Computed values

* monoclinic HfO$_{2}$ (space group P2$_{1}$/c), $\mathrm{Sn_{Hf}}$-$\mathrm{Cu_{i}}$ complex, charge +2, spin 1/2, about C1 symmetry, nucleus: O with 1 Cu at 1.90 Å and 3 Hf at 2.13 to 2.20 Å, 1.9 Å from the atom with the most spin: HSE06 ¹⁷O A$_{iso}$ -31.9 MHz, ¹⁷O dipolar hyperfine coupling T (A∥ = a$_{iso}$ + 2T) -16.1 MHz, C$_{Q}$(¹⁷O) -3.23 MHz, η$_{Q}$ 0.49, net spin within the atom's Voronoi cell 0.087 electrons, N$_{s}$↑ − N$_{s}$↓ in the atom's PAW sphere 0.004 electrons
* monoclinic ZrO$_{2}$, $\mathrm{La_{Zr}}$-$\mathrm{N_{O}}$ complex, charge +3, spin 1/2, on the O site with 3 Zr at a mean 2.09 Å, about C1 symmetry, nucleus: O with 4 Zr at 2.11 to 2.29 Å, 2.56 Å from the atom with the most spin: DD-PBE0 on HSE06 geometries ¹⁷O A$_{iso}$ -9.21 MHz, ¹⁷O dipolar hyperfine coupling T (A∥ = a$_{iso}$ + 2T) -2.99 MHz, C$_{Q}$(¹⁷O) -0.89 MHz, net spin within the atom's Voronoi cell 0.017 electrons
* α-Al2O3 (space group R-3c), Hf on Al's site next to Hf on Al's site, charge -1, spin 1/2, about Ci symmetry, nucleus: O with 3 Al at 1.83 to 2.11 Å and 1 Hf at 2.13 Å, 2.13 Å from the atom with the most spin, mean of 2 alike: r2SCAN on HSE06 geometries (remark: in a test radical the isotropic part was over 25% off the all-electron value) ¹⁷O A$_{iso}$ -10.3 MHz, ¹⁷O dipolar hyperfine coupling T (A∥ = a$_{iso}$ + 2T) -4.36 MHz